First-principles data

crystal; system; method; remark; transition-state energy relative to the gas-phase reactant [eV]
conversion of surface-bound N₂H₄ to surface-bound NH₂NH and one H adatom on Ru(101̄5) with acac preadsorbed at an areal density of 1.8 nm⁻²; 1.69 nm² cell, acac: acetylacetonate; rev-vdW-DF2; "this method missed its lab check on clean surfaces' barriers; any barrier to entering the layer is left out"; -1.69